Mg on Ga's site next to interstitial H in zinc-blende GaAs (F-43m) (charge 0, atom: As with 1 H at 1.52 Å and 3 Ga at 2.46 to 2.49 Å, 1.5 Å from the defect) was studied in r²SCAN ΔSCF (remark: such values missed their lab check; one k-point can split like atoms by about 0.3 eV), where its ΔBE(As 3d) vs. defect-free bulk equals 0.70 eV, its initial-state component of the arsenic 3d XPS chemical shift, referenced to the defect-free host equals 0.52 eV and its final-state relaxation contribution to the As 3d BE shift from the perfect-lattice value equals 0.18 eV.